Simulation summary

| Compound | Symmetry | Case | Functional | Remark | Result |
|---|---|---|---|---|---|
| clean β-Ga<sub>2</sub>O<sub>3</sub> (010) surface | - | ordered monolayer of the carboxylic acid C5H10O2 (R-COOH → RCOO* + H*, R = butyl, H* on a surface anion), 1.46 molecules per nm², 1 per cell | rev-vdW-DF2 | this kind of calculation missed its lab check; such tilts were far too large | tilt of the tails from the surface normal 99 degrees |
| hydroxyl-covered α-Al<sub>2</sub>O<sub>3</sub>(1-102) bearing 4.1 bridging and 4.1 terminal OH per nm² | - | surface Al atom (bonded to 5 O, and to O of the adsorbate; 1.7 Å below the adsorbate-free surface's top heavy atom) beside intact adsorbed acetic acid, coverage 0.82 per nm² | r²SCAN ΔSCF on r²SCAN+rVV10 geometries | a bond of the surface opens | core-level Al 2p3/2 binding-energy shift (relative to the substrate's own line) -0.04 eV; initial-state part of the Al 2p3/2 shift (relative to the substrate's own line) -0.24 eV; final-state (screening) part of the Al 2p3/2 shift (relative to the substrate's own line) 0.20 eV |
| copper | Fm-3m | ordered alloy with Mn substituting for 1 of 16 Cu atoms, neutral Cu15Mn cell of symmetry Im-3m, in tension along [110], other stresses relaxed | r²SCAN | not checked against measurements; earlier instabilities weren't tested | ideal tensile strength (first peak of the true stress) 4.97 GPa; engineering tensile strain at the peak stress 7.5 %; change in the ideal tensile strength from the pure host's -8.5 % |
| WF6 adsorbed on bare TiC(100) | - | coverage 0.82 per nm², intact | r²SCAN+rVV10 | this method missed its lab check; at best metastable, as a reacted form is lower in r2SCAN+rVV10 | adsorption energy (negative if bound) -2.33 eV |
| gaseous TeMe(OSiMe3) | - | name: methyl(trimethylsiloxo)tellurium | r²SCAN-D4//ωB97X-D3(BJ) | not checked against measurements | vertical ionization energy 7.65 eV; adiabatic ionization energy 7.31 eV; adiabatic electron affinity 1.00 eV; anion vertical detachment energy 2.17 eV |
| vapor-phase conversion of Ti(CH<sub>3</sub>)F<sub>3</sub> and Al(CH<sub>3</sub>)<sub>3</sub> into Ti(CH<sub>3</sub>)<sub>2</sub>F<sub>2</sub> and Al(CH<sub>3</sub>)<sub>2</sub>F by exchange of ligands | - | - | collision-limit rate theory on ωB97M-V//ωB97X-D3(BJ) | not checked against measurements; no saddle was found, and the real rate may be far lower | log10 of an upper bound on the reaction probability per collision (100 °C, high-pressure limit) -0.2; log10 of an upper bound on the reaction probability per collision (200 °C, high-pressure limit) -0.2; log10 of an upper bound on the reaction probability per collision (300 °C, high-pressure limit) -0.1; log10 of an upper bound on the reaction probability per collision (400 °C, high-pressure limit) -0.1 |
| CH<sub>3</sub>NH* → CH<sub>3</sub>N* + H* on the Mo/Si-terminated (110) surface of tetragonal MoSi<sub>2</sub> | - | - | rev-vdW-DF2 | not checked against measurements | reaction energy (each species adsorbed separately) -0.40 eV |
| carbon | Fd-3m | sulfur on a lattice site (S<sub>C</sub>), net spin 1 μB at charge +1 and 0 μB at charge 0 | HSE | - | transition level above valence band (+1/0) 3.76 eV; transition level below conduction band (+1/0) 1.54 eV |
| pristine (101) facet of anatase TiO<sub>2</sub> | - | surface Ti atom (bonded to 5 O, and to Br of the adsorbate; 0.8 Å below the adsorbate-free surface's top heavy atom) beside intact adsorbed HBr, coverage 0.86 per nm² | r²SCAN on r²SCAN+rVV10 geometries | at best metastable, as a reacted form is lower | Bader charge of Ti (ground state) 2.26 e; Bader charge of Ti (with the core hole, counting its charge) 2.06 e |
| elemental silver | Fm-3m | in shear on (111) along [-1-12], other stresses relaxed | r²SCAN | past the first instability in r2SCAN | stiffness of the softest long-wavelength acoustic wave (at 14% shear strain) -1.6 GPa; stiffness of the softest long-wavelength acoustic wave (at 21% shear strain) -6.8 GPa |
| diffusion of the interstitial H along the coincidence interface of tetragonal MoSi2(110) with TiN(001) | - | matched at 6:12 surface cells, rotated by 1.7°, TiN strained by 2.7% and -3.8% | RPBE | the same calculation in r2SCAN missed its lab check; an idealized interface | segregation energy from the same defect in bulk MoSi2 (negative if bound) -0.96 eV |
| hydroxylated α-cristobalite SiO<sub>2</sub>(101) (single silanols, 4.9 OH/nm²) | - | gain peak (mostly the bend of OH bonded to C and Hf) in the infrared difference spectrum (after less before, reacting groups only, field normal to the surface, 20 cm-1 line width) of the step O-HfCl3* + glycol → O-HfCl2(OCH2CH2OH)* + HCl (earlier: HfCl4 binds at O-H and loses Cl as HCl), 1.6 nm² cell | r²SCAN+rVV10 | such values missed their lab check in r2SCAN+rVV10; the product may have lower forms | harmonic wavenumber 1195 cm-1 |
| orthorhombic antimony(III) sulfide | - | lithium incorporated on the antimony sublattice (Li<sub>Sb</sub>), on the 4c site with 6 S neighbours at a mean 2.84 Å, with the pure elements as reservoirs | r²SCAN+rVV10 with HSE06 band edges | a lower state may be missing; not checked against measurements | formation energy with Fermi level in mid gap -1.51 eV; most stable charge with Fermi level in mid gap -2 e |
| chd adsorbed on Ir(111) precovered with 2.5 Me-amd per nm² | - | 1.61 nm² cell, Me-amd: N,N'-dimethylacetamidinate, chd: 1,3-cyclohexadiene | rev-vdW-DF2 | - | net Bader charge on the adsorbate -0.26 e; work function change on adsorption -0.11 eV; highest harmonic wavenumber of the adsorbate 3056 cm-1 |
| a single Mn adatom on Si(111), with one F on each top Si atom | - | - | transition-state theory on rev-vdW-DF2 with r²SCAN+rVV10's prefactor | the same calculation in r2SCAN+rVV10 missed its lab check on barriers; functionals disagree on its spin; an idealized termination; only a scale, as the barrier is under 3 kT | rate per path of hopping in the easiest direction (400 °C) 1.2e+11 s⁻¹ |
| 4H-SiC | P63mc | B on C's site next to a vacancy of C, on the quasi-cubic site of C and the quasi-cubic site of C, net spin 1 μB at charge 0 and 0 μB at charge -1 | DD-r²SCAN + one-dimensional multiphonon theory with HSE06 coupling | a lower electronic state was found; from an extrapolated curve; other routes probably dominate; such values missed their lab check badly, and real capture can be far faster | direct multiphonon capture cross-section at 300 K (hole capture at charge -1) 8e-21 cm² |
| adsorbed SiH<sub>2</sub>I<sub>2</sub> → adsorbed SiH<sub>2</sub>I + adsorbed I on Co/Si-terminated CoSi(100) bearing 2.6 acac ligands per nm² | - | 1.56 nm² cell, acac: acetylacetonate | harmonic transition-state theory on optB88-vdW//rev-vdW-DF2 | the same calculation in rev-vdW-DF2 missed its lab check on clean surfaces' barriers; the layer rearranges into a higher form than its reference, and a lower one may exist | log10 of the backward rate constant in s⁻¹ (300 °C, per site at unit coverages) 10.3 |
| bare MgO (100) substrate | - | C atom (in C4F5; bonded to C and F, and to O of the surface) of reacted hexafluorobutadiene (split into C4F5 (on Mg and O) and F (on Mg)), coverage 0.71 per nm² | r²SCAN on r²SCAN+rVV10 geometries | other products may be lower | Bader charge of C (ground state) 1.41 e; Bader charge of C (with the core hole, counting its charge) 0.26 e; adsorbate's gain of Bader electrons with the core hole (which overstates the charge transfer) 0.85 |
| monoclinic hafnium dioxide | P2<sub>1</sub>/c | defect pair of an oxygen-site vacancy and silicon incorporated on the hafnium sublattice (V<sub>O</sub>–Si<sub>Hf</sub>), on the O site with 3 Hf neighbours at a mean 2.08 Å, net spin 0 μB at charge -2 and 1 μB at charge -3, in a metastable form at charge -2 | HSE | it has rearranged away from the named sites; one charge is never the lowest (negative U); from an extrapolated curve; such values missed their lab check | relaxation energy (charge -3, from the geometry of charge -2) 1.53 eV; Huang Rhys factor (charge -3, from the geometry of charge -2) 43 |
| tetragonal germanium oxide | - | defect pair of antimony incorporated on the germanium sublattice and aluminum incorporated on the germanium sublattice (Sb<sub>Ge</sub>–Al<sub>Ge</sub>), in its lowest form at each charge | HSE | not checked against measurements | lowest principal value of the elastic dipole (positive if it expands the crystal) (charge 0) 6.4 eV; middle principal value of the elastic dipole (positive if it expands the crystal) (charge 0) 9.6 eV; highest principal value of the elastic dipole (positive if it expands the crystal) (charge 0) 11.5 eV |
| outward F diffusion at Mo(111) | - | 1.9 F atoms/nm², from its most stable site up to 2.15 Å deep to that on the surface | r²SCAN+rVV10 on rescaled rev-vdW-DF2 geometries | not checked against measurements | overall barrier (without zero-point energy) 0.94 eV |
| ordered Ga<sub>0.125</sub>Al<sub>0.875</sub>N | Cm | niobium incorporated on the gallium sublattice (Nb<sub>Ga</sub>), an ordered alloy | HSE | - | zero phonon line (hole capture at charge +1) 2.71 eV; relaxation energy (hole capture at charge +1) 0.79 eV; mean phonon energy (hole capture at charge +1) 87 meV; lower bound on the Huang Rhys factor (hole capture at charge +1) 9.0; classical barrier to nonradiative capture (hole capture at charge +1) 1.18 eV; emission peak if radiative (hole capture at charge +1) 1.93 eV |
| TiN(111), with a full layer of NH in the places of the next N | - | surface Ti atom (bonded to 3 N, and to 2 O of the adsorbate; 0.9 Å above the adsorbate-free surface's top heavy atom) beside intact adsorbed RuO4, coverage 1.08 per nm² | r²SCAN ΔSCF on r²SCAN+rVV10 geometries | its lab check passed, but had no case like this; an idealized termination; a bond of the surface opens | core-level Ti 2p3/2 binding-energy shift (relative to the substrate's own line) 1.01 eV; initial-state part of the Ti 2p3/2 shift (relative to the substrate's own line) 0.19 eV; final-state (screening) part of the Ti 2p3/2 shift (relative to the substrate's own line) 0.82 eV |
| hafnium monocarbide | Fm-3m | vacancy-mediated tungsten diffusion, on Hf's site, paired with a vacancy of Hf | optB86b-vdW on r²SCAN geometries | not checked against measurements; a lower path may be missing; activation energies built on it missed their lab check | migration barrier (in all three dimensions) 6.03 eV; top of the highest hop in which the guest moves (above the lowest guest-vacancy pair) 6.03 eV |